DFT results

[HSE06] LaY4 (Cmmm, orthorhombic): polycrystalline transverse sound velocity = 2.229 km/s, Debye temperature from elastic wave velocities = 225.3 K
[r2SCAN] Ga5ScN6 (Pmm2, orthorhombic): polycrystalline transverse sound velocity = 3.976 km/s, Debye temperature from elastic wave velocities = 577.9 K